First-principles data

PBE+D3 run on BiSbTe₃, 2D sheet finished: EA = 4.37 eV
GGA-PBEsol run on SnSiGe(010) surface (Cm), 8.4 Å slab, dangling bonds saturated with H finished: EA = 3.54 eV
r²SCAN run on ruthenium disulfide (RuS₂) (Pnnm), (001) slab, 19.8 Å thick film finished: EA = 4.71 eV
r²SCAN run on ordered Ga₀.₈Al₀.₂As(112̄0) surface (Cm), 6.0 Å thick film finished: EA = 4.79 eV
LDA run on Janus SnSSe (P3m1), 2D sheet, 2 layers thick (remark: doubtful) finished: EA = 5.67 eV
GGA-PBEsol run on ordered In₀.₅Al₀.₅N(110) surface (I4̄2d), 6.7 Å thick film finished: EA = 4.42 eV
GGA-PBE run on wurtzite aluminum arsenide(101̄0) surface, 13.9 Å thick film finished: EA = 3.83 eV [experiment: AlAs (zincblende, F-43m): electron affinity = 3.5 eV (298 K)]
HSE06 run on indium monosulfide (InS), 2D sheet finished: EA = 3.46 eV
PBE+D3 run on Cd₂ZnTe₃(100) surface (I4̄m2), 4.6 Å thick film finished: EA = 3.16 eV
GGA-PBE run on InGaS₃(010) surface (Cm), 7.6 Å thick film finished: EA = 4.59 eV
PBE+D4 run on InSb₃Te₆, 2D sheet (remark: doubtful) finished: EA = 4.56 eV
HSE06 run on half-Heusler LiCdAs (F-43m), (110) surface, 8.9 Å film finished: EA = 3.41 eV
RPBE run on tetragonal zirconia(100) surface, 9.0 Å thick film finished: EA = 1.74 eV [experiment: ZrO2 (phase not stated): electron affinity = 2.5 eV]
revTPSS run on B₂CS, 2D sheet finished: EA = 3.31 eV
HSE06 run on NaCl-type barium telluride(110) surface, 14.7 Å thick film finished: EA = 2.39 eV [experiment: BaTe (cubic, Fm-3m): electron affinity = 1.43 eV (298 K)]
PBE+D3(BJ) run on ordered Hf₀.₅Ti₀.₅NCl (P2₁/m), 2D sheet, 2 layers thick finished: EA = 5.22 eV
GGA-PBEsol run on Hf₄CP₄(100) surface (I4/mmm), 4.5 Å thick film finished: EA = 3.75 eV
HSE06@PBE run on silica (SiO₂), film with its surfaces parallel to the (001) planes, film thickness ~9 Å finished: EA = 3.93 eV
GGA-PBEsol run on zinc selenide (ZnSe), film with its surfaces parallel to the (110) planes, approximately 10 Å thick, with S on the outermost Se sites finished: EA = 3.99 eV
LDA run on Hf₃S₄Se₂ (Cm), 2D sheet, layer number N = 1 finished: EA = 5.35 eV
r2SCAN+D3(BJ) run on lithium iodide (LiI) (Fm3̄m), (110) slab, 12.8 Å thick film finished: EA = 1.74 eV [experiment: LiI (Fm-3m): electron affinity = 1.4 eV]
r2SCAN+rVV10 run on ordered In₀.₅Ga₀.₅Sb(112̄0) surface (P3m1), 8.9 Å thick film finished: EA = 3.87 eV
LDA run on InGaAlP3 (P3m1), (11-20) surface, 4.0 Å film finished: EA = 3.83 eV
optB86b-vdW run on zinc-blende SiGe (F-43m), (110) surface, 21.8 Å film, hydrogen-capped finished: EA = 3.77 eV
PBE+D3(BJ) run on In₃PAs₂(112̄0) surface (P3m1), 8.6 Å thick film finished: EA = 3.92 eV
HSE06@PBE run on akimotoite (MgSiO3) (R-3), (0001) surface, 18.3 Å film finished: EA = 0.89 eV
LDA run on ScIn₃Te₄(100) surface (I4̄2m), 12.4 Å thick film finished: EA = 4.81 eV
HSE06 run on HfSeTe, 2D sheet (remark: doubtful) finished: EA = 4.66 eV
PW91 run on tin disulfide (SnS₂) (I4̄2d), (110) slab, 13.6 Å thick film finished: EA = 5.00 eV [experiment: SnS2 (P-3m1): electron affinity = 4.16 eV (single crystal, 300 K, slight surface contamination, possible band bending, XPS and IPES)]
HSE06 run on zinc tungstate (ZnWO₄), film with its surfaces parallel to the (001) planes, approximately 7 Å thick, with S on the outermost O sites finished: EA = 4.74 eV
GGA-PBEsol run on tetragonal tin monoxide, 2D sheet, 3 layers thick finished: EA = 3.79 eV [experiment: SnO (P4/nmm): electron affinity = 3.8 eV (printed film about 4 nm thick, UPS)]
HSE06@PBE run on ordered Cd₀.₅Zn₀.₅S, film with its surfaces parallel to the (112̄0) planes, thickness: approx. 8 Å, indexing: ordered cell, substitution: Se for outermost S finished: EA = 3.60 eV